hexagonal alpha-Al2S3: calculated and measured properties

Density
- calculated, r2SCAN+rVV10: 2.33 g/cm³
- calculated, PBE: 2.272 g/cm³
- calculated, HSEsol: 2.35 g/cm³
- calculated, r2SCAN: 2.28 g/cm³
- lab: 2.37 g/cm³
- lab: 2.32 g/cm³ (single crystal)

Formation energy
- calculated, MACE-MPA-0 (machine-learned potential): -1.067 eV/atom
- calculated, PBE: -1.075 eV/atom
- calculated, r2SCAN: -1.244 eV/atom
- calculated, HSEsol: -1.201 eV/atom
- calculated, the RPA on formation and cohesion (on r2SCAN's orbitals): -1.34 eV/atom
- calculated, r2SCAN+rVV10: -1.249 eV/atom
- lab: -724 kJ/mol, or -1.501 eV/atom (formation enthalpy, single crystal, 298 K)
- lab: -172.9 kcal/mol, or -1.5 eV/atom (formation enthalpy, 298 K, combustion microbomb calorimetry)

Lattice constant c
- calculated, PBE: 17.32 Å
- lab: 17.83 Å (single crystal, X-ray diffraction)
- lab: 17.169 Å

Cohesive energy
- calculated, r2SCAN+rVV10: 4.58 eV/atom
- calculated, r2SCAN: 4.45 eV/atom
- calculated, the RPA on formation and cohesion (on r2SCAN's orbitals): 4.27 eV/atom
- lab: 4.59 eV per atom (heats of formation)

Band gap
- calculated, HSE06@PBE: 4.11 eV
- calculated, PBE0@PBE: 4.83 eV
- calculated, RPBE+D3: 3.21 eV
- calculated, PBEsol: 3.00 eV
- calculated, HSE06: 3.92 eV
- calculated, HSEsol: 3.83 eV
- calculated, DD-RSH-CAM: 4.75 eV
- calculated, r2SCAN+rVV10: 3.32 eV
- calculated, PBE: 3.09 eV
- calculated, vdW-DF-C09: 3.00 eV
- calculated, r2SCAN: 3.56 eV
- lab: 4.1 eV

Lattice constant a
- calculated, PBE: 6.625 Å
- lab: 6.423 Å (single crystal, X-ray diffraction)
- lab: 6.42 Å (hexagonal)